Compound & Symmetry & Method & Bulk modulus [GPa] \\
\hline
CuAlSnSe4 & I-4 & r2SCAN & 39 \\
cubic Laves phase TaCo2 & - & r2SCAN & 228 \\
K2CaBr4 & No. 55 & r2SCAN & 17 \\
ScIn3S6 & R3 & r2SCAN+rVV10 & 87 \\